How well do first-principles methods describe defect chalcopyrite ZnGa2S4?

Lattice constant c
- calculated, BEEF-vdW: 10.54 Å
- calculated, HSE06 hybrid DFT: 10.41 Å
- calculated, vdW-DF-cx: 10.35 Å
- calculated, PBE0: 10.4 Å
- calculated, PBE+D3(BJ): 10.35 Å
- calculated, revPBE+D3: 10.3 Å
- calculated, revTPSS: 10.41 Å
- calculated, AM05: 10.38 Å
- calculated, MS2: 10.4 Å
- calculated, DFT-LDA: 10.22 Å
- calculated, r2SCAN meta-GGA: 10.39 Å
- calculated, GGA-PBEsol: 10.32 Å
- calculated, r2SCAN+rVV10: 10.35 Å
- calculated, GGA-PBE: 10.51 Å
- experiment: 10.44 Å (defect chalcopyrite, 298 K, structure assignment uncertain)
- experiment: 10.4 Å

Density
- calculated, GGA-PBEsol: 3.88 g/cm³
- calculated, r2SCAN+D3(BJ): 3.857 g/cm³
- calculated, r2SCANh: 3.78 g/cm³
- calculated, r2SCAN+rVV10: 3.84 g/cm³
- calculated, GGA-PBE: 3.624 g/cm³
- calculated, r2SCAN+D4: 3.84 g/cm³
- calculated, HSEsol: 3.87 g/cm³
- calculated, PBE+D3(BJ): 3.857 g/cm³
- calculated, r2SCAN meta-GGA: 3.77 g/cm³
- calculated, vdW-DF3-opt2: 3.81 g/cm³
- calculated, HSE06 hybrid DFT: 3.71 g/cm³
- calculated, HSE06+D3: 3.92 g/cm³
- experiment: 3.8 g/cm³ (thiogallate)

Lattice constant a
- calculated, PBE0: 5.341 Å
- calculated, GGA-PBEsol: 5.255 Å
- calculated, rev-vdW-DF2: 5.299 Å
- calculated, r2SCANh: 5.311 Å
- calculated, r2SCAN meta-GGA: 5.307 Å
- calculated, r2SCAN-L: 5.313 Å
- calculated, HSE06 hybrid DFT: 5.343 Å
- calculated, optB86b-vdW: 5.293 Å
- calculated, OFR2: 5.268 Å
- calculated, GGA-PBE: 5.374 Å
- calculated, DFT-LDA: 5.189 Å
- calculated, revTPSS: 5.316 Å
- calculated, r2SCAN+D3(BJ): 5.269 Å
- calculated, r2SCAN+D3: 5.275 Å
- experiment: 5.274 Å (thiogallate)